rock salt Al0.83Sc0.17N with Y on 2.08% of the cation sites, stress-free, one quasi-random Al39Sc8YN48 cell / DFT-PBEsol (remark: the same calculation in r2SCAN+rVV10 missed its lab check) / energy difference from the wurtzite phase, E − E_wurtzite: 134.5 meV per formula unit